First-principles data

BaPd2Sn in Pmmn, No. 59; r2SCAN; reflectance at a wavelength of 450 nm: 37 %; reflectance at a wavelength of 550 nm: 54 %; reflectance at a wavelength of 633 nm: 60 %; reflectance at a wavelength of 650 nm: 60 %
TlCd2SbO6 in R3, No. 146; r2SCAN shifted to the HSE06 gap; RI (long-wavelength limit): 2.19; electronic dielectric constant: 4.80; index of refraction at 589 nm: 2.38; long-wavelength refractive-index anisotropy: 0.053; birefringence Δn at 589 nm: 0.000; photon energy hν at the 1 per micron onset of direct absorption: 2.19 eV
Y8Rh5C12 in C2/m, No. 12; r2SCAN; bare plasma frequency ωpl: 2.27 eV; root-mean-square Fermi velocity: 3.92 ×10⁵ m/s; resistivity–mean free path product (ρλ): 39.9 ×10⁻¹⁶ Ω m²; ħω_p,min: 1.50 eV; max. plasma freq.: 2.82 eV; product of resistivity and electron mean free path along the most favourable axis: 27.2 ×10⁻¹⁶ Ω m²
SbP2O6F in C2/c, No. 15; HSE06; calculated min. direct gap: 5.34 eV; calculated Eg (with SOC): 5.26 eV; calculated Eg^dir (with SOC): 5.26 eV